First-principles data

At the PET-OMAD-S (machine-learned potential) level, Ga2B2N3P (space group R3m) shows an enthalpy of formation of -0.48 eV per atom.